Calculated properties

HISS predicts that an O vacancy near the interface of a SiO2 layer on top of Si3N4 (0.2 Å into the amorphous Si3N4 from interface 1) (remark: one site in one model; the carrier is trapped on other atoms nearby; the same calculation in HSE06 missed its lab check) has an E(0/-1) − EV, with EV of amorphous Si3N4 of 3.98 eV.